r2SCAN gives K2Co2W2O9 [I4/mmm] a magnetic moment of 0.00 μB/atom.